Relaxed structures from a DFT study of the bcc Mo(110) / Al-terminated θ-CuAl2(110) junction

They can include metastable forms and reference structures, such as a clean host or a free molecule. Learned potentials proposed many of the starting structures, and made any amorphous part.

One of the parted halves (Al44Cu26), relaxed in r2SCAN with the first 28 atoms held:
70
Lattice="8.2715 0 0 0.3908 9.5909 0 0 0 36" pbc="T T F"
Al 7.57 0.497 24.209
Al 3.532 2.895 24.209
Al 7.766 5.293 24.209
Al 3.728 7.69 24.209
Al 2.033 0.436 25.557
Al 4.837 0.559 25.557
Al 6.266 2.833 25.557
Al 0.799 2.957 25.557
Al 2.228 5.231 25.557
Al 5.032 5.354 25.557
Al 6.461 7.629 25.557
Al 0.994 7.752 25.557
Al 7.57 0.497 26.905
Al 3.532 2.895 26.905
Al 7.766 5.293 26.905
Al 3.728 7.69 26.905
Cu 3.435 0.497 27.707
Cu 1.416 1.696 27.693
Cu 7.668 2.895 27.707
Cu 5.649 4.094 27.693
Cu 3.63 5.293 27.707
Cu 1.611 6.492 27.693
Cu 7.864 7.69 27.707
Cu 5.845 8.889 27.693
Al 5.551 1.696 28.495
Al 1.513 4.094 28.495
Al 5.747 6.492 28.495
Al 1.709 8.889 28.495
Al 2.55 5.616 16.985
Cu 7.372 7.699 17.004
Al 5.298 6.282 17.326
Al 1.603 8.127 17.279
Cu 1.2 3.678 17.515
Cu 5.51 1.645 17.797
Al 3.209 0.459 17.995
Al 7.796 0.515 18.02
Al 3.521 3.109 18.058
Al 7.784 5.384 18.162
Al 5.855 8.882 18.64
Cu 3.709 7.724 18.856
Cu 7.652 2.838 18.973
Cu 5.673 4.101 18.958
Cu 1.509 1.732 19.085
Cu 3.675 5.304 19.233
Cu 1.587 6.476 19.234
Cu 7.901 7.774 19.33
Al 1.513 4.086 19.942
Al 5.798 6.447 20.032
Al 1.752 8.986 19.966
Al 5.629 1.755 20.125
Al 2.829 1.729 21.219
Al 8.331 1.664 21.213
Al 7.054 4.108 21.212
Al 4.491 8.902 21.203
Al 4.27 4.038 21.27
Al 8.472 6.399 21.317
Al 3.036 6.58 21.303
Al 7.246 8.993 21.324
Al 1.519 4.089 22.617
Al 5.752 6.488 22.648
Al 1.702 8.902 22.623
Al 5.545 1.695 22.737
Cu 3.421 0.494 23.386
Cu 1.418 1.703 23.418
Cu 7.68 2.898 23.399
Cu 5.663 4.097 23.422
Cu 3.636 5.285 23.414
Cu 1.618 6.495 23.421
Cu 7.864 7.691 23.43
Cu 5.837 8.882 23.434

One of the parted halves (Al40Cu24), relaxed in r2SCAN with the first 28 atoms held:
64
Lattice="8.2715 0 0 0.3908 9.5909 0 0 0 36" pbc="T T F"
Al 7.57 0.497 24.209
Al 3.532 2.895 24.209
Al 7.766 5.293 24.209
Al 3.728 7.69 24.209
Al 2.033 0.436 25.557
Al 4.837 0.559 25.557
Al 6.266 2.833 25.557
Al 0.799 2.957 25.557
Al 2.228 5.231 25.557
Al 5.032 5.354 25.557
Al 6.461 7.629 25.557
Al 0.994 7.752 25.557
Al 7.57 0.497 26.905
Al 3.532 2.895 26.905
Al 7.766 5.293 26.905
Al 3.728 7.69 26.905
Cu 3.435 0.497 27.707
Cu 1.416 1.696 27.693
Cu 7.668 2.895 27.707
Cu 5.649 4.094 27.693
Cu 3.63 5.293 27.707
Cu 1.611 6.492 27.693
Cu 7.864 7.69 27.707
Cu 5.845 8.889 27.693
Al 5.551 1.696 28.495
Al 1.513 4.094 28.495
Al 5.747 6.492 28.495
Al 1.709 8.889 28.495
Al 7.569 0.495 18.634
Al 3.531 2.893 18.633
Al 7.765 5.291 18.635
Al 3.726 7.689 18.634
Cu 3.433 0.495 19.183
Cu 1.414 1.694 19.164
Cu 7.667 2.893 19.184
Cu 5.648 4.092 19.165
Cu 3.629 5.291 19.183
Cu 1.61 6.489 19.164
Cu 7.862 7.688 19.184
Cu 5.843 8.887 19.164
Al 5.55 1.694 19.903
Al 1.512 4.092 19.903
Al 5.745 6.49 19.904
Al 1.708 8.887 19.903
Al 8.293 1.647 21.301
Al 2.808 1.744 21.301
Al 4.255 4.045 21.301
Al 7.042 4.142 21.301
Al 8.489 6.442 21.301
Al 3.004 6.539 21.301
Al 4.451 8.84 21.301
Al 7.237 8.937 21.301
Al 5.551 1.696 22.613
Al 1.513 4.094 22.613
Al 5.747 6.491 22.613
Al 1.709 8.889 22.613
Cu 3.434 0.497 23.418
Cu 1.416 1.696 23.441
Cu 7.668 2.895 23.418
Cu 5.649 4.094 23.441
Cu 3.63 5.293 23.418
Cu 1.611 6.492 23.441
Cu 7.863 7.69 23.418
Cu 5.844 8.889 23.441
